When cyclo[CCHCH(O)CH<sub>2</sub>CH<sub>2</sub>CH]* on W(110) is calculated with rev-vdW-DF2, the minimum bond length from adsorbed-species oxygen to surface tungsten is 2.07 Å, the minimum bond length from adsorbed-species carbon to surface tungsten is 2.15 Å, the minimum bond length from adsorbed-species hydrogen to surface tungsten is 1.97 Å, the O–C bond distance in the adsorbate is 1.47 Å, the longest C–C bond in the adsorbed species is 1.54 Å and the C–H bond distance in the adsorbate is 1.17 Å.